First-principles data

GGA-PBEsol predicts that a (010)-oriented surface of Nb2Te3 (niobium telluride) [P21/m, #11] (3.6 Å film) has a surface energy γ of 0.77 J m⁻². r2SCAN+SOC predicts that a (11-20)-oriented surface of Sc2In2S (scandium indium sulfide) [R-3m, #166] (3.5 Å film) has a surface energy γ of 0.89 J m⁻².